## a single Mo adatom on Co(0001) with Pd in a quarter of its top layer
RPBE results
remark: functionals disagree on its spin; the added element's arrangement is assumed
distance to the nearest Co atom (at the easiest hop's saddle): 2.16 Å
height above the clean surface's outermost atom (at the easiest hop's saddle): 1.61 Å
Bader charge (at the easiest hop's saddle): 0.46 e
magnitude of its Hirshfeld spin moment (at the easiest hop's saddle): 2.91 μB

## Co(SiCl₃)(CO)(g) dissociating to Co(CO)(g) and SiCl₃(g)
ωB97M-V//ωB97X-D3(BJ) results
remark: not checked against measurements; spin-contaminated
bond dissociation energy at 0 K: 3.12 eV

## monoclinic (P21/c) ZrO2 with Al on 6.25% of the cation sites and W on 3.12% of the cation sites, stress-free, one quasi-random Zr29Al2WO64 cell
hybrid DFT (HSE06) results
remark: not checked against measurements
mean optical permittivity: 4.49

## clean TiN(100) versus amorphous SiO₂ with a surface OH density of 4.1 per nm², initial uptake of (2,4-dimethylpentadienyl)(ethylcyclopentadienyl)ruthenium after the inhibitor 3-hexyne (100 Pa; a full layer wherever it stays), precursor partial pressure 10 Pa
transition-state theory on rev-vdW-DF2//r²SCAN+rVV10 (no better than guessing on published processes) results
remark: this method missed its lab check on sticking probabilities; first steps on ideal surfaces, not a film's selectivity; one patch of a glass that a learned potential made; the slab has a lower form; this approach missed its lab check on selectivity; uptake on SiO2 is rough; uptake on TiN(100) is rough
log10 of the uptake rate on TiN(100) over that on SiO2 (350 °C): -35.3

## amorphous In-Ga-O with In:Ga = 1:1, O atom (bonded to 2 In and 1 Ga; 3.28 Å from the defect) at interstitial H (charge -1; as H on metal; nearest metals Ga at 1.8 Å, In at 2.0 Å, In at 2.7 Å, In at 3.1 Å and In at 3.4 Å)
HSE06 on r²SCAN geometries results
remark: such values missed their lab check; a learned potential made the glass; usually not the lowest form at this charge; includes a lasting rearrangement of the glass
quadrupole coupling C_Q of ¹⁷O: 5.96 MHz

## otherwise clean Si(001)-2×1 under +3.0% in-plane strain, reaction Cl* + H* → HCl(g) (recombinative desorption) at the two atoms of one dimer (Si-Cl and Si-H), 2.51 nm² supercell
rev-vdW-DF2//r²SCAN+rVV10 results
remark: r2SCAN+rVV10 missed its lab check on barriers; a bare dimer is flat rather than buckled in some state; no saddle was found; on this stretched face a flat dimer may be lower
activation barrier: 2.79 eV

## gaseous CuI, name: copper monoiodide
binary-encounter-Bethe (BEB) theory on Hartree-Fock orbitals with an ωB97M-V threshold results
remark: not checked against measurements; its ionization threshold is unsure; Hartree-Fock's electronic state may differ from DFT's
total electron-impact ionization cross section at 10 eV: 0.611 Å²
total electron-impact ionization cross section at 12 eV: 1.87 Å²
total electron-impact ionization cross section at 15 eV: 3.47 Å²
total electron-impact ionization cross section at 20 eV: 5.54 Å²
total electron-impact ionization cross section at 30 eV: 7.80 Å²
total electron-impact ionization cross section at 50 eV: 9.14 Å²

## gas-phase reaction ZrF4(NMe3) → ZrF4 + NMe3
a collision-limit estimate on r²SCAN-D4//PBE0-D3(BJ) results
remark: not checked against measurements
log10 of an upper bound on the high-pressure rate constant in s⁻¹ (200 °C): 6.6
log10 of an upper bound on the high-pressure rate constant in s⁻¹ (300 °C): 8.6
log10 of an upper bound on the high-pressure rate constant in s⁻¹ (400 °C): 10.0

## ZrCl₄ on the bare p(2×2)-reconstructed Ge(100) surface with buckled dimers, adsorbed without dissociation, 0.78/nm²
r²SCAN+rVV10 results
remark: this method missed its lab check
adsorption energy (negative if bound): -1.25 eV

## IrTe₂ (space group C2/m), r²SCAN geometry, b < c < a setting
HSE06 + Boltzmann transport with a constant mean free path results
remark: not checked against measurements
transverse orbital magnetoresistance Δρ/ρ (averaged over three axes, with field times mean free path at 100 T nm): 0.78 %
transverse orbital magnetoresistance Δρ/ρ (averaged over three axes, with field times mean free path at 1000 T nm): 31 %
longitudinal orbital magnetoresistance Δρ/ρ (averaged over three axes, with field times mean free path at 100 T nm): 0.59 %
longitudinal orbital magnetoresistance Δρ/ρ (averaged over three axes, with field times mean free path at 1000 T nm): 22 %

## an Al dangling bond (backed by three N) near the interface of Si3N4 on the polar faces of Al0.25Ga0.75N, 0.7 Å into the Al0.25Ga0.75N from interface 1, the metal face, (0001), of Al0.25Ga0.75N against Si3N4
hybrid DFT (HSE06) results
remark: one site in one model; this method failed its lab check on Si and SiC
vertical level above valence band of Al0.25Ga0.75N (charge 0 to +1): 2.04 eV
relaxation energy after the vertical transition (charge 0 to +1): 1.16 eV
mass-weighted displacement ΔQ between the charge states (+1/0): 3.2 amu^½ Å

## the gas-phase dissociative electron attachment e⁻ + CNMe → NMe + C⁻, parent molecule: methyl isocyanide
CCSD(T)//ωB97X-D3(BJ) results
remark: not checked against measurements
thermochemical threshold energy at 0 K: 7.46 eV

## substitutional S at the W site in a freestanding 2H-WS₂ monolayer under a compressive biaxial strain of 2%
hybrid DFT (HSE06) results
remark: such sites, shapes and spins missed their lab check
net spin moment (charge +1): 1 μB
net spin moment (charge 0): 0.0 μB
net spin moment (charge -1): 1 μB
net spin moment (charge -2): 0.0 μB

## amorphous In-Ga-Zn-O (In:Ga:Zn = 1:1:2), O atom (bonded to 1 In and 2 Zn at 1.95 to 2.05 Å), quenched, defect-free, sample ID 6
HSE06 on r²SCAN geometries results
remark: such values missed their lab check; a learned potential made the glass
quadrupole coupling C_Q of ¹⁷O: 5.82 MHz

## clean Rh(111), ordered monolayer of the thiol C18H38S (R-SH → RS* + ½ H2, R = octadecyl)
r²SCAN+rVV10 on rev-vdW-DF2 geometries results
remark: not checked against measurements; a small difference, which magnifies errors
reaction energy per added molecule (on going from 4.02 to 4.60 per nm², negative if favourable): -2.8 eV
reaction energy per added molecule (on going from 4.60 to 5.36 per nm², negative if favourable): -2.0 eV

## cubic Y₂O₃ (space group Ia3̄), point defect V(Y), charge +1, spin 1, on the Y site with 6 O at a mean 2.28 Å, about C1 symmetry, nucleus: Y with 6 O at 2.17 to 2.40 Å, 2.4 Å from the atom with the most spin
r²SCAN on HSE06 geometries results
remark: the state is in doubt
net spin on the atom (in its Voronoi cell): -0.006 electrons

## gas-phase dissociation Ru(allyl)2(cod)⁺ → Ru(allyl)(cod)⁺ + allyl, cod: 1,5-cyclooctadiene
ωB97M-V//ωB97X-D3(BJ) results
remark: not checked against measurements
dissociation energy at 0 K: 1.86 eV

## gaseous Ni(iPr-amd), name: (N,N'-diisopropylacetamidinato)nickel
ωB97M-V//ωB97X-D3(BJ) results
remark: not checked against measurements
vertical ionization energy: 6.47 eV
adiabatic ionization energy: 6.29 eV
vertical electron affinity: 0.15 eV

## breakdown of CH₃NH₂ already adsorbed on Al/Co-terminated CoAl(110) into CH₃* and NH₂*
r²SCAN+rVV10//rev-vdW-DF2 results
remark: the same calculation in rev-vdW-DF2 missed its lab check; the slab's lower magnetic state isn't used
activation barrier from the adsorbed reactant: 2.19 eV
energy of the transition state relative to the gas-phase reactant: 0.90 eV

## gas-phase dissociative ionization e⁻ + AlHMe2 → AlHMe⁺ + CH3 + 2 e⁻
r²SCAN-D4//ωB97X-D3(BJ) results
remark: not checked against measurements
thermochemical threshold energy at 0 K: 9.99 eV

## P substituting for Al at the RuAl(110)/Ti-terminated TiN(111) coincidence interface, 1.64 nm² of interface per solute atom, surface cell ratio 13:21, relative rotation 11.3°, residual TiN strain 1.7% / -1.2%
RPBE results
remark: the same calculation in r2SCAN missed its lab check; an idealized interface, with no sites tried inside the TiN; the conductor would break within itself first
Rice-Wang change in the work of separation per solute atom (negative if embrittling) (solute on the TiN fracture surface): 1.73 eV

## elementary step HCO* → CH* + O* on CoSi(100) (Co/Si termination, Si precoverage 13.7 nm⁻²), supercell area of 1.17 nm²
rev-vdW-DF2 results
remark: the barrier may be far too high, as the path may not begin at the reactant's lowest pose
C-O distance in the transition state (breaking bond): 1.79 Å
magnitude of the transition state's imaginary frequency (rigid slab): 332 cm-1
net Bader charge on the adsorbate in the transition state: -2.41 e
zero-point correction to the forward barrier: -0.07 eV

## SiF₃ adsorbate on Mo(321)
rev-vdW-DF2 results
remark: this method missed its lab check
formation energy (against HF(g), SiH4(g) and H2(g)): -5.32 eV

## amorphous In-Ga-Zn-O (In:Ga:Zn = 3:1:2), In atom (bonded to 6 O at 2.09 to 2.35 Å), quenched, defect-free, sample ID 7
DFT (r2SCAN) results
remark: such values missed their lab check, which had only other elements; a learned potential made the glass
quadrupole coupling C_Q of ¹¹⁵In: -282 MHz
field-gradient asymmetry η: 0.29